DFT results

HISS + transition-state theory with a kT/h prefactor predicts that a near-interface Ga dangling bond with three N back-bonds at HfO2/GaN(0001) (0.7 Å into the GaN from interface 1, the Ga face, (0001), of GaN against HfO2, total charge 0, reaction: Ga-H + HF → Ga-F + H2) (remark: one path at one site in one model; not checked against measurements) has a base-10 logarithm of the zero-point-corrected forward rate in s⁻¹ at 125 °C of 4.8, a base-10 logarithm of the zero-point-corrected forward rate in s⁻¹ at 400 °C of 8.3, a base-10 logarithm of the reverse rate constant (s⁻¹) including zero-point energy at 125 °C of -2.6 and a base-10 logarithm of the reverse rate constant (s⁻¹) including zero-point energy at 400 °C of 3.9. r²SCAN+rVV10 + transition-state theory with a kT/h prefactor predicts that a regular Si-Si bond near the interface of SiO2 on Si0.75Ge0.25(001) strained to Si (1.5 Å into the Si0.75Ge0.25 from interface 1, total charge 0, reaction: Si-Si + H2O → Si-OH + H-Si) (remark: one path at one site in one model; a route with other bond changes is lower; HSE06 and r2SCAN have different tops; not checked against measurements) has a base-10 logarithm of the zero-point-corrected forward rate in s⁻¹ at 125 °C of -26.1, a base-10 logarithm of the zero-point-corrected forward rate in s⁻¹ at 400 °C of -10.0, a base-10 logarithm of the reverse rate constant (s⁻¹) including zero-point energy at 125 °C of -27.8 and a base-10 logarithm of the reverse rate constant (s⁻¹) including zero-point energy at 400 °C of -11.0. r²SCAN + transition-state theory with a kT/h prefactor predicts that a regular Si-O bond near the interface of HfSiO4 on Si(001) (0.1 Å into the Si from interface 1, the upper (001) face of Si against HfSiO4, total charge 0, reaction: Si-O + H2 → Si-H + H-O) (remark: one path at one site in one model; not checked against measurements) has a base-10 logarithm of the zero-point-corrected forward rate in s⁻¹ at 125 °C of -14.6, a base-10 logarithm of the zero-point-corrected forward rate in s⁻¹ at 400 °C of -3.1, a base-10 logarithm of the reverse rate constant (s⁻¹) including zero-point energy at 125 °C of 1.5 and a base-10 logarithm of the reverse rate constant (s⁻¹) including zero-point energy at 400 °C of 6.4. HISS + transition-state theory with a kT/h prefactor predicts that an As dangling bond (backed by two Ga) near the interface of Al2O3 on As-terminated GaAs(001) (0.7 Å into the GaAs from interface 1, the upper As-terminated (001) face of GaAs against Al2O3, total charge 0, reaction: among the atoms of As-H + H2O, a step that breaks As-H and O-H and forms As-As, Al-O and H-H) (remark: one path at one site in one model; a more direct path may be much lower; not checked against measurements) has a base-10 logarithm of the zero-point-corrected forward rate in s⁻¹ at 125 °C of 7.8, a base-10 logarithm of the zero-point-corrected forward rate in s⁻¹ at 400 °C of 10.1, a base-10 logarithm of the reverse rate constant (s⁻¹) including zero-point energy at 125 °C of -1.4 and a base-10 logarithm of the reverse rate constant (s⁻¹) including zero-point energy at 400 °C of 4.7. HISS + transition-state theory with a kT/h prefactor gives a threefold-coordinated Si atom with one dangling bond and three N neighbours, near the interface between Si3N4 and the polar faces of Al0.25Ga0.75N (1.0 Å into the amorphous Si3N4 from interface 2, the N face, (000-1), of Al0.25Ga0.75N against Si3N4, total charge 0, reaction: Si-H + HCl → Si-Cl + H2) (remark: one path at one site in one model; not checked against measurements) a base-10 logarithm of the zero-point-corrected forward rate in s⁻¹ at 125 °C of 4.0, a base-10 logarithm of the zero-point-corrected forward rate in s⁻¹ at 400 °C of 7.9, a base-10 logarithm of the reverse rate constant (s⁻¹) including zero-point energy at 125 °C of 2.7 and a base-10 logarithm of the reverse rate constant (s⁻¹) including zero-point energy at 400 °C of 7.1. HSE06 + transition-state theory with a kT/h prefactor predicts that the oxygen vacancy near the interface between a HfO2/SiO2 stack and Si0.75Ge0.25(001) strained to the silicon lattice (0.7 Å into the amorphous SiO2 from interface 1, the upper (001) face of Si0.75Ge0.25 against SiO2, total charge 0, reaction: Si-Si + HF → Si-F + H-Si) (remark: one path at one site in one model; not checked against measurements) has a base-10 logarithm of the zero-point-corrected forward rate in s⁻¹ at 125 °C of -0.7 and a base-10 logarithm of the zero-point-corrected forward rate in s⁻¹ at 400 °C of 5.1. HISS + transition-state theory with a kT/h prefactor predicts that a Si dangling bond (backed by three O) near the interface of SiO2 on Si(001) (model 3) (3.6 Å into the amorphous SiO2 from interface 2, total charge 0, reaction: Si-H + HCl → Si-Cl + H2) (remark: one path at one site in one model; not checked against measurements) has a base-10 logarithm of the zero-point-corrected forward rate in s⁻¹ at 125 °C of -9.5, a base-10 logarithm of the zero-point-corrected forward rate in s⁻¹ at 400 °C of -0.1, a base-10 logarithm of the reverse rate constant (s⁻¹) including zero-point energy at 125 °C of -15.4 and a base-10 logarithm of the reverse rate constant (s⁻¹) including zero-point energy at 400 °C of -3.6. r²SCAN + transition-state theory with a kT/h prefactor gives a Si dangling bond back-bonded to three Si atoms near the HfO2/Si(001) interface (0.7 Å into the Si from interface 2, the lower (001) face of Si against HfO2, total charge 0, reaction: Si-H + NH3 → Si-NH2 + H2) (remark: one path at one site in one model; an end point may not be fully relaxed; more than one step, with one saddle converged; not checked against measurements) a base-10 logarithm of the zero-point-corrected forward rate in s⁻¹ at 125 °C of -0.7 and a base-10 logarithm of the zero-point-corrected forward rate in s⁻¹ at 400 °C of 5.1. HSE06 + transition-state theory with a kT/h prefactor gives •Si≡(Ge,O,Si) dangling bond near the interface of the HfO2/SiO2/Si0.5Ge0.5(001) stack with the Si0.5Ge0.5 strained to Si (0.7 Å into the Si0.5Ge0.5 from interface 1, the upper (001) face of Si0.5Ge0.5 against SiO2, total charge +1, reaction: Si-H + H in a bond of the channel → bare Si + H2) (remark: one path at one site in one model; this method missed its lab check) a base-10 logarithm of the zero-point-corrected forward rate in s⁻¹ at 125 °C of 3.7, a base-10 logarithm of the zero-point-corrected forward rate in s⁻¹ at 400 °C of 7.7, a base-10 logarithm of the reverse rate constant (s⁻¹) including zero-point energy at 125 °C of 3.7 and a base-10 logarithm of the reverse rate constant (s⁻¹) including zero-point energy at 400 °C of 7.7. HISS + transition-state theory with a kT/h prefactor predicts that an O vacancy near the interface of amorphous HfO2 on amorphous SiO2 (model 2) (5.3 Å into the amorphous SiO2 from interface 1, total charge 0, reaction: Si-Si + H2 → Si-H + H-Si) (remark: one path at one site in one model; not checked against measurements) has a base-10 logarithm of the zero-point-corrected forward rate in s⁻¹ at 125 °C of -12.6, a base-10 logarithm of the zero-point-corrected forward rate in s⁻¹ at 400 °C of -1.9, a base-10 logarithm of the reverse rate constant (s⁻¹) including zero-point energy at 125 °C of -27.0 and a base-10 logarithm of the reverse rate constant (s⁻¹) including zero-point energy at 400 °C of -10.4. HISS + transition-state theory with a kT/h prefactor predicts that an O vacancy near the interface of SiO2 on the polar faces of 4H-SiC (1.2 Å into the amorphous SiO2 from interface 2, the C face, (000-1), of 4H-SiC against SiO2, total charge 0, reaction: among the atoms of Si-Si + H2, a step that breaks H-H and forms Si-H and Si-H) (remark: one path at one site in one model; a more direct path may be much lower; not checked against measurements) has a base-10 logarithm of the zero-point-corrected forward rate in s⁻¹ at 125 °C of 1.9, a base-10 logarithm of the zero-point-corrected forward rate in s⁻¹ at 400 °C of 6.7, a base-10 logarithm of the reverse rate constant (s⁻¹) including zero-point energy at 125 °C of -25.2 and a base-10 logarithm of the reverse rate constant (s⁻¹) including zero-point energy at 400 °C of -9.4. r²SCAN+rVV10 + transition-state theory with a kT/h prefactor gives an intact Hf–O bond close to the HfO2/Ge(001) interface (1.8 Å into the amorphous HfO2 from interface 1, the upper (001) face of Ge against HfO2, total charge 0, reaction: among the atoms of Hf-O + HF, a step that breaks O-Hf, O-Hf, O-Hf, O-Hf, Hf-O and O-H and forms O-Hf and O-H) (remark: one path at one site in one model; a more direct path may be much lower; not checked against measurements) a base-10 logarithm of the zero-point-corrected forward rate in s⁻¹ at 125 °C of -10.4, a base-10 logarithm of the zero-point-corrected forward rate in s⁻¹ at 400 °C of -0.6, a base-10 logarithm of the reverse rate constant (s⁻¹) including zero-point energy at 125 °C of -17.7 and a base-10 logarithm of the reverse rate constant (s⁻¹) including zero-point energy at 400 °C of -5.0. HISS + transition-state theory with a kT/h prefactor gives an O vacancy near the interface of SiO2 on GaN(1-100) (0.7 Å into the amorphous SiO2 from interface 1, total charge +2, reaction: H in the O vacancy + H on a nearby anion → the vacancy + H2) (remark: one path at one site in one model; the H2 is bound to the site; not checked against measurements) a base-10 logarithm of the zero-point-corrected forward rate in s⁻¹ at 125 °C of 6.4, a base-10 logarithm of the zero-point-corrected forward rate in s⁻¹ at 400 °C of 9.3, a base-10 logarithm of the reverse rate constant (s⁻¹) including zero-point energy at 125 °C of 3.4 and a base-10 logarithm of the reverse rate constant (s⁻¹) including zero-point energy at 400 °C of 7.5. HSE06 + transition-state theory with a kT/h prefactor gives a Si dangling bond (backed by two Si and one Ge) near the interface of SiO2 on Si0.5Ge0.5(001) strained to Si (0.8 Å into the Si0.5Ge0.5 from interface 2, total charge 0, reaction: Si-H + H′2 → Si-H′ + HH′) (remark: one path at one site in one model; this method missed its lab check) a base-10 logarithm of the zero-point-corrected forward rate in s⁻¹ at 125 °C of -16.7, a base-10 logarithm of the zero-point-corrected forward rate in s⁻¹ at 400 °C of -4.4, a base-10 logarithm of the reverse rate constant (s⁻¹) including zero-point energy at 125 °C of -11.7 and a base-10 logarithm of the reverse rate constant (s⁻¹) including zero-point energy at 400 °C of -1.4. RPBE + transition-state theory with a kT/h prefactor predicts that an O vacancy adjacent to the Ge(001)/GeO2 interface in model 2 (1.5 Å into the Ge from interface 1, total charge 0, reaction: Ge-Ge + H2 → Ge-H + H-Ge) (remark: one path at one site in one model; not checked against measurements) has a base-10 logarithm of the zero-point-corrected forward rate in s⁻¹ at 125 °C of -17.9 and a base-10 logarithm of the zero-point-corrected forward rate in s⁻¹ at 400 °C of -5.1. r²SCAN + transition-state theory with a kT/h prefactor gives an O vacancy near the interface of SiO2 on the polar faces of Al0.25Ga0.75N (1.1 Å into the amorphous SiO2 from interface 2, the N face, (000-1), of Al0.25Ga0.75N against SiO2, total charge +1, reaction: Si-H-Si → Si-Si + H on a nearby anion) (remark: one path at one site in one model; not checked against measurements) a base-10 logarithm of the zero-point-corrected forward rate in s⁻¹ at 125 °C of -20.9, a base-10 logarithm of the zero-point-corrected forward rate in s⁻¹ at 400 °C of -6.8, a base-10 logarithm of the reverse rate constant (s⁻¹) including zero-point energy at 125 °C of -4.1 and a base-10 logarithm of the reverse rate constant (s⁻¹) including zero-point energy at 400 °C of 3.1. HISS + transition-state theory with a kT/h prefactor gives O-vacancy defect near the interface between Al2SiO5 and GaN(0001) (1.1 Å into the amorphous Al2SiO5 from interface 2, the N face, (000-1), of GaN against Al2SiO5, total charge +1, reaction: H in the O vacancy → the vacancy + H on a nearby anion) (remark: one path at one site in one model; may include a change elsewhere in the stack; not checked against measurements) a base-10 logarithm of the zero-point-corrected forward rate in s⁻¹ at 125 °C of -14.8, a base-10 logarithm of the zero-point-corrected forward rate in s⁻¹ at 400 °C of -3.3, a base-10 logarithm of the reverse rate constant (s⁻¹) including zero-point energy at 125 °C of -10.8 and a base-10 logarithm of the reverse rate constant (s⁻¹) including zero-point energy at 400 °C of -0.9. HSE06 + transition-state theory with a kT/h prefactor predicts that a near-interface Ga dangling bond with three As back-bonds at Al2O3/In0.5Ga0.5As(110) (0.8 Å into the In0.5Ga0.5As from interface 2, the lower (110) face of In0.5Ga0.5As against Al2O3, total charge 0, reaction: Ga-H → bare Ga + H in a nearby bond) (remark: one path at one site in one model; the bonds that change differ from those named; not checked against measurements) has a base-10 logarithm of the zero-point-corrected forward rate in s⁻¹ at 125 °C of -5.9 and a base-10 logarithm of the zero-point-corrected forward rate in s⁻¹ at 400 °C of 2.0. HSE06 + transition-state theory with a kT/h prefactor predicts that the oxygen vacancy (V_O) close to the interface of ZnO(11-20) with amorphous Al2O3 (5.5 Å into the ZnO from interface 1, total charge 0, reaction: the O vacancy + H2 → 2 H on its cations) (remark: one path at one site in one model; not checked against measurements) has a base-10 logarithm of the zero-point-corrected forward rate in s⁻¹ at 125 °C of 8.3, a base-10 logarithm of the zero-point-corrected forward rate in s⁻¹ at 400 °C of 10.4, a base-10 logarithm of the reverse rate constant (s⁻¹) including zero-point energy at 125 °C of -6.6 and a base-10 logarithm of the reverse rate constant (s⁻¹) including zero-point energy at 400 °C of 1.6. r²SCAN+rVV10 + transition-state theory with a kT/h prefactor gives a Si dangling bond back-bonded to three Si atoms near the Al2O3/Si(001) interface (0.5 Å into the Si from interface 2, the lower (001) face of Si against Al2O3, total charge 0, reaction: Si-H + HF → Si-F + H2) (remark: one path at one site in one model; not checked against measurements) a base-10 logarithm of the zero-point-corrected forward rate in s⁻¹ at 125 °C of -2.2, a base-10 logarithm of the zero-point-corrected forward rate in s⁻¹ at 400 °C of 4.2, a base-10 logarithm of the reverse rate constant (s⁻¹) including zero-point energy at 125 °C of -9.7 and a base-10 logarithm of the reverse rate constant (s⁻¹) including zero-point energy at 400 °C of -0.2. RPBE + transition-state theory with a kT/h prefactor gives a Ge dangling bond (backed by two Ge and one Si) near the interface of SiO2 on relaxed Si0.25Ge0.75(001) (0.5 Å into the Si0.25Ge0.75 from interface 2, total charge 0, reaction: Ge-H + H′2 → Ge-H′ + HH′) (remark: one path at one site in one model; the same calculation in HSE06 missed its lab check) a base-10 logarithm of the zero-point-corrected forward rate in s⁻¹ at 125 °C of -22.3, a base-10 logarithm of the zero-point-corrected forward rate in s⁻¹ at 400 °C of -7.7, a base-10 logarithm of the reverse rate constant (s⁻¹) including zero-point energy at 125 °C of -11.1 and a base-10 logarithm of the reverse rate constant (s⁻¹) including zero-point energy at 400 °C of -1.1. HSE06 + transition-state theory with a kT/h prefactor predicts that the nitrogen dangling bond backed by one aluminum and two gallium atoms in the vicinity of the Al2O3/Al0.25Ga0.75N(0001) interface (1.1 Å into the Al0.25Ga0.75N from interface 2, the N face, (000-1), of Al0.25Ga0.75N against Al2O3, total charge 0, reaction: N-H → bare N + H on a nearby anion) (remark: one path at one site in one model; not checked against measurements) has a base-10 logarithm of the zero-point-corrected forward rate in s⁻¹ at 125 °C of -12.5 and a base-10 logarithm of the zero-point-corrected forward rate in s⁻¹ at 400 °C of -1.9.